Computed values

[r²SCAN+rVV10] monoclinic PbLiRbO2 (C2/m): Rb-site Vzz = -8.07 ×10²¹ V/m², rubidium electric field gradient (EFG) asymmetry parameter = 0.32, magnitude of CQ(Rb) = 26.1 MHz, max. NQR freq. (Rb) = 13.2 MHz, Li-site Vzz = 0.152 ×10²¹ V/m², lithium electric field gradient (EFG) asymmetry parameter = 0.64
[r²SCAN+U] ZnVMoO4 (C2/c): density of states effective mass for electrons = 3.6 m₀, effective DOS Nc (T = 300 K) = 1.7e+20 cm⁻³, gap to the next-higher conduction band in the same spin channel = 0.96 eV, mh* = 2.4 m₀, hole density-of-states effective mass = 2.5 m₀, hole effective density of states (Nv) at 300 K = 9.7e+19 cm⁻³
[r²SCAN+U] rhombohedral NiK2P2O6 (R-3m): 2p-projected electron count per O site in the occupied bands = 5.1, centroid of the occupied O 2p PDOS (E_VBM = 0) = -3.14 eV
[DFT-r2SCAN] InVO4 (C2/m): density of states effective mass for electrons = 8.3 m₀, effective DOS Nc (T = 300 K) = 6e+20 cm⁻³, energy of the next conduction band above the lowest one = 0.08 eV, mh* = 2.9 m₀, hole density-of-states effective mass = 6.0 m₀, hole effective density of states (Nv) at 300 K = 3.7e+20 cm⁻³
[DFT-r2SCAN] monoclinic Ir2La2Ge2C (C2/m) (remark: metallic, and in good metals electrons carry most of the heat): bulk modulus divided by modulus of rigidity = 1.93, speed of sound (longitudinal) = 4.23 km/s, speed of sound (transverse waves) = 2.34 km/s, average sound velocity = 2.61 km/s, Debye temperature (ΘD) = 287 K, κL,min = 0.68 W/(m K)
[r²SCAN + spin-orbit coupling] rhombohedral ScY3Li4S8 (R-3m): r2SCAN-calculated gap including spin-orbit effects = 2.15 eV
[DFT-r2SCAN] monoclinic NiMoB2 (P21/m): ħω_p = 4.15 eV, rms electron group velocity at EF = 4.95 ×10⁵ m/s, ρλ = 14.9 ×10⁻¹⁶ Ω m², minimum plasma frequency = 3.37 eV, ħω_p (max) = 5.22 eV, product of resistivity and electron mean free path along the most favourable axis = 10.7 ×10⁻¹⁶ Ω m²
[DFT-r2SCAN] ScCu3 (Pmmn): reflectance trough wavelength = 510 nm, reflectivity at the dip = 45 %